Computed values

formula & symmetry & method & formation energy [eV/atom] \\
\hline
ordered Cd$_{0.25}$Hg$_{0.75}$Br$_{2}$ & Pmm2 & PBE+D3(BJ) & -0.7 \\
InAl$_{2}$N$_{3}$ & P$\bar{3}$m1 & PBE & -0.6 \\